DFT results

[r²SCAN+rVV10] cesium cadmium hydride CsCdH in Cmcm: states at the Fermi level per eV per atom of its element (Cd 4d) = 0.001, states at the Fermi level per eV per atom of its element (H 1s) = 0.011